DFT results

| Compound | Space group | Theory | Result |
|---|---|---|---|
| Ni₂AgCoGe₄ | Pm, monoclinic | GGA-PBE | volume 15.0 Å³ per atom |
| PbHfO₄ | Cmmm, orthorhombic | GGA-PBE | formation energy -2.17 eV per atom |